Computed values

Task: estimate the r²SCAN with spin–orbit coupling result for holes in chalcopyrite CuAlS2 [I-42d].
Answer: Seebeck coefficient at 300 K and a carrier concentration of 1e+18 cm⁻³ 564 μV K⁻¹, Seebeck coefficient at 300 K and a carrier concentration of 1e+19 cm⁻³ 370 μV K⁻¹, Seebeck coefficient at 300 K and a carrier concentration of 1e+20 cm⁻³ 201 μV K⁻¹ and Seebeck coefficient at 300 K and a carrier concentration of 1e+21 cm⁻³ 98 μV K⁻¹

Task: estimate the r²SCAN with spin–orbit coupling result for SrBiBS4 [C2/m].
Answer: σ/τ (undoped, best-conducting axis, 900 K) 0.0010 ×10¹⁸ per Ω m s, σ2/τ (undoped, 900 K) 0.00018 ×10¹⁸ per Ω m s and σ3/τ (undoped, 900 K) 6.9e-05 ×10¹⁸ per Ω m s

Task: estimate the HSE06 with spin–orbit coupling result for free carriers (electrons) in scheelite-type silver pertechnetate.
Answer: Seebeck coefficient at 600 K and a carrier concentration of 1e+18 cm⁻³ -672 μV K⁻¹, Seebeck coefficient at 600 K and a carrier concentration of 1e+19 cm⁻³ -474 μV K⁻¹, Seebeck coefficient at 600 K and a carrier concentration of 1e+20 cm⁻³ -278 μV K⁻¹ and Seebeck coefficient at 600 K and a carrier concentration of 1e+21 cm⁻³ -99 μV K⁻¹

Q: What does r²SCAN and r²SCAN+rVV10 give for Y2InCl7 [Pnma] (remark: has imaginary modes)?
A: The electronic contribution to the dielectric constant is 3.51, the optical refractive index is 1.87, the linear birefringence is 0.065, the normal-incidence reflectivity from ε∞ is 0.092, the electronic polarizability is 29.3 Å³ per formula unit and the max. polar LO freq. is 299 cm^-1.